First-principles data

| Compound | Symmetry | Functional | Onset of strong absorption (10 per μm) [eV] | Reflectance at 589 nm [%] | Refractive index at 589 nm | Extinction coefficient at 589 nm | Refractive index at 193 nm | Extinction coefficient at 193 nm | observed |
|---|---|---|---|---|---|---|---|---|---|
| Mg2HgAs2 | P3m1 | EV93 | 1.300 | 45.26 | 4.401 | 1.729 | 0.898 | 2.244 | - |
| Al2Br2SSe | Pm | HSE06+D3 | 5.363 | 11.77 | 2.045 | 0.000 | 3.085 | 0.909 | - |
| cubic perovskite potassium metatantalate | - | WC | 2.945 | 17.32 | 2.425 | 0.000 | 0.850 | 1.290 | refractive index 2.24 (cubic perovskite, at 633 nm, 298 K) |
| InGaPSb | P2221 | HSE | 1.785 | 36.67 | 3.886 | 0.819 | 1.237 | 2.588 | - |